Calculated properties

According to Stillinger-Weber (force field), Cd3HgSTe3 (P3m1) (remark: without LO-TO splitting) has a highest phonon wavenumber at q = 0 (without LO–TO splitting) of 334 1/cm.

At the SOGGA11 level, Ca2AuP (Fm-3m) (remark: without LO-TO splitting) shows a highest phonon wavenumber at q = 0 (without LO–TO splitting) of 195 1/cm.